Computed values

[transition-state theory on r2SCAN+rVV10] clean (100) facet of Cu, reaction HfCl4 → HfCl3* + Cl*, 1.01 nm² cell, gas at 10 Pa (remark: this method missed its lab check on sticking probabilities): Arrhenius activation energy of the reaction from the adsorbed state (250 °C) = 0.35 eV, log10 of the prefactor of the reaction from the adsorbed state in s⁻¹ (250 °C) = 13.5, log10 of the rate constant of the reaction from the adsorbed state in s⁻¹ (250 °C) = 10.1, log10 of the reverse rate constant in s⁻¹ (250 °C) = 11.6, log10 of the forward rate per site in s⁻¹, ignoring the reverse reaction (250 °C) = 4.1